- Si(100)-(2×1), with one H on each dimer atom, F atom (in F4S, which has no bond to the surface; bonded to S; F-S 1.56 Å; one of 2 alike) of reacted SF6 (split into F4S (with no bond to the surface) and 2 × F (on Si)), coverage 0.85 per nm²: r2SCAN ΔSCF on r2SCAN+rVV10 geometries (remark: not checked against measurements; other products may be lower) initial-state component of the F 1s binding energy shift with respect to F bound to S in gaseous SF₆ 0.15 eV
- the reaction ring-C6* → chain-C6* on Al/Co-terminated CoAl(110), chain-C6: a chain of bare carbon atoms, ring-C6: a ring of bare carbon atoms: harmonic transition-state theory on rev-vdW-DF2 (remark: this method missed its lab check on barriers) 200 °C forward rate constant, log10(k/s⁻¹) 5.5, 300 °C forward rate constant, log10(k/s⁻¹) 6.9, 400 °C forward rate constant, log10(k/s⁻¹) 7.9, 300 °C reverse rate constant, log10(k/s⁻¹) -9.3
- zinc-blende BP [F4̄3m, cubic], point defect Sn_P, 1E20 defects/cc, defect charge -1, free-carrier scattering off: HSE06 (partly with r2SCAN force constants) + T-matrix and Boltzmann transport (remark: the same calculation in r2SCAN missed its lab check on dopants that give free carriers) κ_ph at 300 K for a 20 nm phonon-boundary scattering length 28.0 W/m·K, κ_ph at 300 K for a 100 nm phonon-boundary scattering length 61.7 W/m·K, κ_ph at 300 K for a 1000 nm phonon-boundary scattering length 97.8 W/m·K
- the gas-phase ion-pair formation e⁻ + SbCl2(SH) → SbCl(SH)⁺ + Cl⁻ + e⁻: PBE0-D3(BJ)//ωB97X-D3(BJ) (remark: not checked against measurements) thermochemical threshold at 0 K 7.60 eV
- surface reaction O₂(ad) → 2 O(ad) on Ru(0001) with coadsorbed C₂H₅ (5.9 nm⁻²), periodic surface cell of 1.02 square nanometres: harmonic transition-state theory on RPBE//rev-vdW-DF2 (remark: any barrier to entering the layer is left out; no saddle was found on the path) decadic logarithm of the reactive sticking coefficient at 300 °C in the absence of blocking by the layer 0.0
- amorphous In-Ga-Zn-O (In:Ga:Zn = 1:1:2), Zn atom (bonded to 4 O and 1 H; to 4 O without the defect; 2.00 Å from the defect) at an O vacancy holding two H (charge 0; as two H on metals; the missing O was bonded to 3 In and 1 Zn; nearest metals In at 2.1 Å, Zn at 2.3 Å, In at 2.5 Å, In at 2.6 Å and Zn at 3.4 Å): r2SCAN (remark: such values missed their lab check; a learned potential made the glass; includes a lasting rearrangement of the glass) ⁶⁷Zn quadrupole coupling C_Q (eQV_zz/h) 24.9 MHz, electric field gradient asymmetry parameter 0.20
- gas-phase reaction Mg(NCO)2 → Mg(NCO) + NCO: PBE0-D3(BJ) (remark: not checked against measurements) bond dissociation enthalpy (BDE) at 298 K 444.6 kJ mol⁻¹, entropy of reaction at 298 K and 1 bar 164 J/(mol K)
- AlN, Hᵢ-V_N associate, most favourable atomic arrangement for each defect charge: r2SCAN (remark: not checked against measurements) defect relaxation volume for q = 0 1.7 Å³, formation energy sensitivity to equibiaxial tensile strain in the (001) plane for the defect with charge 0, ∂E_form/∂ε -20 meV/%, dE_f/dε for uniaxial stress ∥ [100] (ε > 0 in tension, q = 0, min. over orientations) -15 meV/%, dE_f/dε for uniaxial stress ∥ [100] (ε > 0 in tension, q = 0, max. over orientations) -4 meV/%
- MeOH adsorbed on Mo(110), with half a layer of O in threefold hollows (2×1), adsorbed without dissociation, 0.89/nm²: RPBE (remark: not checked against measurements) E_ad (negative values indicate attraction to the surface) -0.21 eV
- the gas-phase dissociative electron attachment e⁻ + B(SiH3)3 → B(SiH3)2⁻ + SiH3: ωB97M-V//ωB97X-D3(BJ) (remark: not checked against measurements) thermochemical threshold at 0 K 1.88 eV
- F occupying the oxygen site in underdense a-InGaZnO₄ (ρ = 5.53 g cm⁻³), O site, original bond lengths 1.90 Å (Ga) and 2.25, 2.25, 2.32 Å (In): r2SCAN (remark: a learned potential made the glass; not checked against measurements; one site in one model; includes a lasting rearrangement of the glass; a lower form of another sort isn't counted) (−1/+1) CTL below the CBM -1.18 eV
- Cu₂O(100) with 5.6 bridging OH/nm² (model of native copper oxide), reaction O-H* + Ru(C6H6)(chd) → O-Ru(chd)(C6H6·H)* (Ru(C6H6)(chd) = (benzene)(1,3-cyclohexadiene)ruthenium), 1.43 nm² supercell, gas pressure 10 Pa: transition-state theory on r2SCAN+rVV10 (remark: this method missed its lab check on sticking probabilities; a lower path may exist; with estimated vibrations) log10 of the forward prefactor in s⁻¹ at 250 °C, with the adsorbed state as the initial state 11.6, log10 of the surface reaction rate constant relative to the adsorbed state, k in s⁻¹, T = 250 °C -4.3
- hydrolytic Si–Si scission of Si(SiH₃)(SnH₃)(OH)-SiH₃, a cluster model for SiGeSn, in water, 3 additional explicit water molecules, pure water, direct pathway without an adduct: r2SCAN-D4/SMD//B3LYP-D4 (remark: this method missed its lab check) Gibbs energy of activation at 25 °C taken as the largest increase from the reactants or any preceding minimum 113.5 kJ mol⁻¹, log10 of the reaction rate per bond in 1/s from the Eyring equation for pure water at 25 °C -7.1
- α-cristobalite SiO2(101) with 4.9 single silanols per nm², etch step (*O)3Si(OH) + HCOOH(g) → (*O)2Si(OCHO)(OH) + *OH (HCOOH breaking the Si-O back bond), 1.63 nm² cell: HSE06-D3(BJ)//r2SCAN+rVV10 with a CCSD(T) cluster correction (remark: not checked against measurements) initial-state adsorption energy E_ad (negative for binding) -0.80 eV, E(product) − E(separated reactants) 0.69 eV
- wurtzite AlN with Sc on 50% of the cation sites, with the dopants filling whole columns along c, stress-free, Al24Sc24N48 cell: r2SCAN static dielectric constant perpendicular to c at fixed strain 10.25, low-frequency dielectric constant for E ∥ c, clamped cell 15.84
- trisilylamine adsorbed on bare TiN(100), adsorbed without dissociation, 0.86/nm²: rev-vdW-DF2 (remark: the same calculation in r2SCAN+rVV10 missed its lab check; at best metastable, as a reacted form is lower in r2SCAN+rVV10) E_ad (negative values indicate attraction to the surface) -1.57 eV